First-principles data

Calculations on the (112) surface of Nb2Cu2Ga3 (Cmcm) with r2SCAN meta-GGA yield a workfunction of 4.43 eV.